DFT results

Within time-dependent r2SCAN, AlS (Pnma) is found to have a main peak of electron energy loss by TDDFT of 17.5 eV. Within time-dependent r2SCAN, B6IrRe2 (Pmmn) is found to have a main peak of electron energy loss by TDDFT of 27.7 eV. CoSi3 (P-3m1) was studied in time-dependent r2SCAN, where its main peak of electron energy loss by TDDFT equals 19.8 eV. Within time-dependent r2SCAN, IrRe6W (P-6m2) is found to have a main peak of electron energy loss by TDDFT of 28.5 eV.